First-principles data

| Crystal | Symmetry | System | Theory | Remark | Result |
|---|---|---|---|---|---|
| AlB3N3P | Pmm2 | - | LDA | doubtful | hole eff. mass (directional harmonic avg.) 0.466 mₑ |
| orthorhombic ordered Zr$_{0.25}$Ti$_{0.75}$S$_2$ | Cmmm | - | GFN1-xTB (tight binding) | doubtful: it relaxed to a cell whose proportions differ from the given one's by over 8% | hole eff. mass (directional harmonic avg.) 0.257 mₑ |
| AlInN2 | Cm | -0.75% biaxial strain in the (001) plane | vdW-DF2 | - | hole eff. mass (directional harmonic avg.) 0.461 mₑ |
| hexagonal SiO$_2$ | P6$_2$22 | (10-10) plane strained biaxially by -0.75% | PBEsol | doubtful | hole eff. mass (directional harmonic avg.) 2.441 mₑ |
| PdTe2 | - | sheet, -2% biaxial strain in its plane | r²SCAN | - | hole eff. mass (directional harmonic avg.) 0.358 mₑ; E$_{strained}$ − E$_{unstrained}$ 6.470 meV per atom; average in-plane stress (tensile positive) -0.791 N/m |
| monoclinic SnCdGe$_2$N$_4$ | Cm | - | r²SCAN | doubtful | hole eff. mass (directional harmonic avg.) 0.877 mₑ |
| orthorhombic Al$_3$B$_5$N$_8$ | Amm2 | under 6 GPa | PBEsol+D3(BJ) | doubtful | hole eff. mass (directional harmonic avg.) 0.975 mₑ |
| rhombohedral GaScO$_3$ | R3c | in the unit cell of GaAlO$_3$ | LDA | doubtful | hole eff. mass (directional harmonic avg.) 1.846 mₑ |
| rhombohedral ordered K$_{0.5}$Li$_{0.5}$O$_4$I | R-3m | under 5 GPa | PBEsol | doubtful | hole eff. mass (directional harmonic avg.) 2.081 mₑ |
| monoclinic Ga$_5$AlN$_6$ | Cm | -3.6% strain along the [010] axis, no transverse cell relaxation | LDA | - | hole eff. mass (directional harmonic avg.) 0.497 mₑ |
| trigonal K$_4$SbTaO$_6$ | P3 | - | LDA | doubtful | hole eff. mass (directional harmonic avg.) 6.022 mₑ |
| tetragonal AlTiTaO$_6$ | P4$_2$nm | - | RPBE | - | hole eff. mass (directional harmonic avg.) 2.049 mₑ |